r2SCAN+rVV10 predicts that NiZrSnSe3 (Cmcm, #63) has a Bader volume averaged over Ni sites of 12.7 Å3, a Bader volume averaged over Zr sites of 13.3 Å3, a Bader volume averaged over Sn sites of 24.8 Å3 and a Bader volume averaged over Se sites of 27.2 Å3.
r2SCAN predicts that Mg12RhZn6 (R-3, #148) has a Bader volume averaged over Mg sites of 8.9 Å3, a Bader volume averaged over Rh sites of 34.7 Å3 and a Bader volume averaged over Zn sites of 35.5 Å3.
r2SCAN gives CaSbO(AsO4) (P212121, #19) a Bader volume averaged over Ca sites of 12.9 Å3, a Bader volume averaged over Sb sites of 19.2 Å3, a Bader volume averaged over As sites of 7.6 Å3 and a Bader volume averaged over O sites of 15.9 Å3.
r2SCAN gives NaRu2(P2O7)2 (P-1, #2) a Bader volume averaged over Na sites of 9.9 Å3, a Bader volume averaged over Ru sites of 11.2 Å3, a Bader volume averaged over P sites of 2.8 Å3 and a Bader volume averaged over O sites of 15.1 Å3.